DFT results

- gaseous YI2(OH), name: hydroxodiiodoyttrium: r²SCAN-D4//ωB97X-D3(BJ) (remark: not checked against measurements) vertical ionisation energy (VIE) 8.88 eV, adiabatic ionisation energy to the rearranged cation 8.55 eV, adiabatic electron affinity 1.36 eV
- loss of one O atom from adsorbed MoOBr to the surface, forming MoBr* and O*, on Si-terminated Mo3Si(110): rev-vdW-DF2 (remark: this method puts whole depositions too far uphill) energy of reaction with all species adsorbed separately 0.31 eV